Simulation summary

LaCu2Sn2(100) slab (space group P4/nmm), 6.8 Å film by LDA (remark: doubtful) → DOS within ~0.2 eV of EF 0.535 states/eV per atom
VPBr (space group P6_3mc), isolated sheet, 4 layers by PBE+D3(BJ) → DOS within ~0.2 eV of EF 0.855 states/eV per atom, near-EF spin polarization -25.66 %, highest spin magnetic moment among all atomic sites 0.366 μ_B
Li2VO2F, thin film exposing the (100) face, about 9 Å thick (on the ordered crystal's own axes), with Ni for the outermost V by r²SCAN → DOS within ~0.2 eV of EF 0.161 states/eV per atom, near-EF spin polarization 99.95 %, highest spin magnetic moment among all atomic sites 1.304 μ_B
AgAl3, (11-20) film, about 10 Å thick, with Mg for the outermost Ag by RPBE (remark: doubtful) → DOS within ~0.2 eV of EF 0.473 states/eV per atom
Au (space group Im-3m), (110) surface, 11.5 Å film by r²SCAN → DOS within ~0.2 eV of EF 0.287 states/eV per atom
Si3C2Ge (space group I-4m2), (100) surface, 8.2 Å film by LDA → DOS within ~0.2 eV of EF 0.181 states/eV per atom
GeSnC2 (space group R3m) by PBE → DOS within ~0.2 eV of EF 0.063 states/eV per atom
ZrTaC2(10-10) slab (space group R-3m), 3.7 Å film by PBE → DOS within ~0.2 eV of EF 0.357 states/eV per atom
TiRu2Cu (space group P4/mmm) by LDA → DOS within ~0.2 eV of EF 1.136 states/eV per atom, average electron speed at the Fermi level 3.319 10⁵ m/s
HfZrNbN3 (space group P3m1) by LDA → DOS within ~0.2 eV of EF 0.339 states/eV per atom
HfVS4 (space group P2/m), isolated sheet, 2 layers by PBE+D3(BJ) → DOS within ~0.2 eV of EF 0.450 states/eV per atom, near-EF spin polarization 91.75 %, highest spin magnetic moment among all atomic sites 1.021 μ_B
NiSi, thin film exposing the (100) face, about 10 Å thick, with Ge for the outermost Si by LDA → DOS within ~0.2 eV of EF 0.415 states/eV per atom
MoP, thin film exposing the (10-10) face, about 14 Å thick, with C for the outermost P by r²SCAN → DOS within ~0.2 eV of EF 0.534 states/eV per atom
TiSi, thin film exposing the (010) face, about 8 Å thick by PBEsol → DOS within ~0.2 eV of EF 0.853 states/eV per atom
W3Mo(010) slab (space group Cmmm), 4.4 Å film by r²SCAN → DOS within ~0.2 eV of EF 0.909 states/eV per atom
CoNiAl2(110) slab (space group P4/mmm), 4.1 Å film by PBEsol → DOS within ~0.2 eV of EF 0.797 states/eV per atom, highest spin magnetic moment among all atomic sites 0.000 μ_B